VTiSiGe$_3$ (C2, #5) was studied in PBEsol, where its bulk resistivity at room temperature equals 17.8 micro-ohm cm.
CaPdAlSi$_2$ (I$\bar{4}$m2, #119) was studied in r2SCAN, where its bulk resistivity at room temperature equals 14.3 micro-ohm cm.
WV$_2$N (C2/m, #12) was studied in PBEsol, where its bulk resistivity at room temperature equals 25.3 micro-ohm cm.
ZrAu (P4/nmm, #129) was studied in PBEsol, where its bulk resistivity at room temperature equals 13.8 micro-ohm cm.
Within r2SCAN, BaNiSn$_2$ (R$\bar{3}$m, #166) (in the unit cell of BaPdSn$_2$) is found to have a bulk resistivity at room temperature of 28.1 micro-ohm cm.
ScZrN$_2$ (R$\bar{3}$m, #166) was studied in PBEsol, where its bulk resistivity at room temperature equals 11.5 micro-ohm cm.
Within r2SCAN, NbWCN (Amm2, #38) is found to have a bulk resistivity at room temperature of 16.4 micro-ohm cm.
CaGa$_2$Si$_2$ (P6$_3$/mmc, #194) was studied in PBEsol, where its bulk resistivity at room temperature equals 38.8 micro-ohm cm.
SrMg6Al2 (P4/mmm) was studied in PBEsol, where its bulk resistivity at room temperature equals 10.6 micro-ohm cm.
Within r2SCAN, ZrCuAl (P$\bar{6}$m2, #187) is found to have a bulk resistivity at room temperature of 44.9 micro-ohm cm.
Within r2SCAN, Mg$_2$AuAg (Fm$\bar{3}$m, #225) (starting from the Fm-3m structure) is found to have a bulk resistivity at room temperature of 4.6 micro-ohm cm.
SrCu2GeSi (I4mm) was studied in PBEsol, where its bulk resistivity at room temperature equals 10.0 micro-ohm cm.
Ba$_5$Mg (P4/mmm, #123) was studied in PBEsol (remark: doubtful), where its bulk resistivity at room temperature equals 130.1 micro-ohm cm.
MgTiAuCu (F$\bar{4}$3m, #216) (in the unit cell of MgTiAuAg) was studied in r2SCAN, where its bulk resistivity at room temperature equals 48.5 micro-ohm cm.
AuZnAl$_4$ (I4$_1$/amd, #141) (in the unit cell of NiZnAl$_4$) was studied in PBEsol, where its bulk resistivity at room temperature equals 6.2 micro-ohm cm.
Within PBEsol, Mo (Im-3m) (-0.8% biaxial strain in the (111) plane) is found to have a bulk resistivity at room temperature of 5.1 micro-ohm cm. In the lab, unstrained Mo (bcc, Im-3m) shows a resistivity of 5.2 μΩ cm (273 K).